We ran r2SCAN+rVV10 on HgZnSe2 (Pmn21) (at 300 K) and found that its median mean free path of heat-carrying phonons is 7.6 nm, its thermal-conductivity-weighted median phonon group velocity is 1.4 km/s and its median lifetime of heat-carrying phonons is 4.1 ps.
When VP$_2$O$_7$ (#4) (temperature: 600 K) is calculated with r2SCAN+U, the median mean free path of heat-carrying phonons is 3.1 nm, the thermal-conductivity-weighted median phonon group velocity is 2.8 km/s and the median lifetime of heat-carrying phonons is 1.2 ps.
When Ca$_2$CoNbO$_6$ (#14) (temperature: 600 K) is calculated with r2SCAN+U, the median mean free path of heat-carrying phonons is 23 nm, the thermal-conductivity-weighted median phonon group velocity is 4.0 km/s and the median lifetime of heat-carrying phonons is 4.5 ps.
We ran r2SCAN+U on ZnGaCrO$_4$ (#74) (temperature: 600 K) and found that its median mean free path of heat-carrying phonons is 83 nm, its thermal-conductivity-weighted median phonon group velocity is 3.8 km/s and its median lifetime of heat-carrying phonons is 17 ps.
We ran r2SCAN+U on MgNiTi2O6 (R3) (at 600 K) and found that its median mean free path of heat-carrying phonons is 25 nm, its thermal-conductivity-weighted median phonon group velocity is 4.4 km/s and its median lifetime of heat-carrying phonons is 4.4 ps.
When Ba$_2$SiSe$_4$ (#11) (temperature: 300 K) is calculated with r2SCAN+rVV10, the median mean free path of heat-carrying phonons is 14 nm, the thermal-conductivity-weighted median phonon group velocity is 1.7 km/s and the median lifetime of heat-carrying phonons is 7.3 ps.
We ran r2SCAN+rVV10 on W3MoTe6Se2 (P-6m2) (at 600 K) and found that its median mean free path of heat-carrying phonons is 60 nm, its thermal-conductivity-weighted median phonon group velocity is 2.2 km/s and its median lifetime of heat-carrying phonons is 24 ps.
We ran DFT (r2SCAN) on SrTa$_2$O$_6$ (#12) (temperature: 300 K) and found that its median mean free path of heat-carrying phonons is 36 nm, its thermal-conductivity-weighted median phonon group velocity is 2.4 km/s and its median lifetime of heat-carrying phonons is 14 ps.
We ran DFT (r2SCAN) on L12 MnNi3 (Pm-3m) (at 300 K) and found that its median mean free path of heat-carrying phonons is 21 nm, its thermal-conductivity-weighted median phonon group velocity is 2.7 km/s and its median lifetime of heat-carrying phonons is 7.5 ps.
We ran DFT (r2SCAN) on Mg2Rh3O8 (C2/m) (at 600 K) and found that its median mean free path of heat-carrying phonons is 13 nm, its thermal-conductivity-weighted median phonon group velocity is 3.1 km/s and its median lifetime of heat-carrying phonons is 4.0 ps.
We ran r2SCAN+U on Mn$_3$TeO$_6$ (#148) (temperature: 300 K) and found that its median mean free path of heat-carrying phonons is 32 nm, its thermal-conductivity-weighted median phonon group velocity is 3.0 km/s and its median lifetime of heat-carrying phonons is 8.4 ps.
We ran DFT (r2SCAN) on CaSbAsO$_6$ (#163) (temperature: 600 K) and found that its median mean free path of heat-carrying phonons is 17 nm, its thermal-conductivity-weighted median phonon group velocity is 3.3 km/s and its median lifetime of heat-carrying phonons is 5.4 ps.